DFT results

| formula | theory | remark | result |
|---|---|---|---|
| amorphous indium-tellurium-selenium (7 at.% In, 24 at.% Te and 69 at.% Se) | r²SCAN with HSE06's shift | - | calculated optical band gap (Tauc) 1.034 eV |
| amorphous Ge31Sb16As11Se42 | r²SCAN with HSE06's shift | a learned potential made the glass; this method failed a lab check: Tauc gap, between like materials | calculated optical band gap (Tauc) 0.712 eV |
| amorphous Al32.3La9.7O48.2N9.9 | r²SCAN+U with HSE06's shift | a learned potential made the glass | calculated optical band gap (Tauc) 4.749 eV; refractive index at 633 nm 1.851 |
| amorphous Si-La-Al-O (cation ratio Si:La:Al = 45:28:27) | r²SCAN+U with HSE06's shift | a learned potential made the glass | calculated optical band gap (Tauc) 6.312 eV; refractive index at 633 nm 1.718 |
| amorphous antimony-selenium (35 at.% Sb and 65 at.% Se) | r²SCAN with HSE06's shift | - | calculated optical band gap (Tauc) 1.497 eV; refractive index at 1550 nm 3.085 |
| amorphous indium-selenium (12 at.% In and 88 at.% Se) | r²SCAN with HSE06's shift | - | calculated optical band gap (Tauc) 1.446 eV |
| amorphous antimony-sulfur (24 at.% Sb and 76 at.% S) | r²SCAN with HSE06's shift | - | calculated optical band gap (Tauc) 2.120 eV; refractive index at 1550 nm 2.406 |
| amorphous Si-Zn-La-O (cation ratio Si:Zn:La = 58:27:15) | r²SCAN+U with HSE06's shift | a learned potential made the glass | calculated optical band gap (Tauc) 5.545 eV; refractive index at 633 nm 1.696 |